We ran rev-vdW-DF2//r2SCAN+rVV10 on trimethylamine adsorbed on bare Mo(110) surface (surface cell area 1.12 nm²) (remark: this method missed its lab check on desorption) and found that its E_ads of the molecule (negative = bound) is -1.18 eV. We ran rev-vdW-DF2//r2SCAN+rVV10 on W(CO)6 adsorbed on a full inhibitor layer of (dimethylamino)trimethylsilane (bound by SiMe3(NMe2) + H* → SiC3H9* + C2H7N; 2.8 per nm²) on a-SiO2 with a surface OH coverage of 4.1 per nm² (surface cell area 1.45 nm²) (remark: not checked against measurements; one patch of a glass that a learned potential made; the slab has a lower form) and found that its E_ads of the molecule (negative = bound) is -0.47 eV. When tetrakis(dimethylamido)hafnium adsorbed on a full inhibitor layer of trimethoxy(phenyl)silane (bound by SiPh(OMe)3 → SiC9H13O3* + ½ H2; 1.3 per nm²) on bare W(110) surface (surface cell area 1.48 nm²) is calculated with rev-vdW-DF2//r2SCAN+rVV10 (remark: not checked against measurements), the E_ads of the molecule (negative = bound) is -0.94 eV. We ran rev-vdW-DF2//r2SCAN+rVV10 on dicarbonyl(methylcyclopentadienyl)(nitrosyl)molybdenum adsorbed on a full inhibitor layer of acetic acid (bound by AcOH → C2H3O2* + ½ H2; 5.6 per nm²) on clean (100)-oriented TiN surface (surface cell area 1.78 nm²) (remark: not checked against measurements; its electronic state is in doubt) and found that its E_ads of the molecule (negative = bound) is -0.40 eV.